(331̄)-oriented Mg₂ZnTe₃ surface in Cc, top layer Mg₂ZnTe₃, then Mg₂ZnTe₃, from the bulk band edges by r²SCAN+rVV10 → ionization energy 5.86 eV
Sr₃O₂(AsO₄) in Cmc2₁, (010) surface plane, top layer 2 O, then O, As and 2 Sr, from the bulk band edges by r2SCAN meta-GGA → ionization energy 5.90 eV
Ba2B2O5 in P21/c, (001) surface, ending in half a plane of O over BO, B, BaO2, Ba, O, O, Ba, BaO2, B, BO, 2 O and BO, from the bulk band edges by HSE06 hybrid DFT → ionization energy 6.04 eV
(110)-oriented Mg₃ZnTe₄ surface in P4̄3m, top layer Mg₂Te₂, then MgZnTe₂, from the bulk band edges by r²SCAN+rVV10 → ionization energy 5.87 eV